compound & space group & system & theory & remark & result \\
\hline
orthorhombic ordered Si$_{0.5}$Ge$_{0.5}$ & No. 44 & -2% biaxial strain in the (001) plane & PBE & - & cell parameter a 3.874 angstrom; unit cell dimension b 12.79 angstrom; unit-cell parameter c 6.909 angstrom; crystal density 3.908 g/cm3; average nearest-neighbour interatomic distance 2.385 angstrom; shortest bond length from Si to its first coordination sphere 2.364 angstrom \\
La2BiAl3O9 & P-3m1 & - & PBEsol & doubtful & hole eff. mass (directional harmonic avg.) 1.311 m_0 \\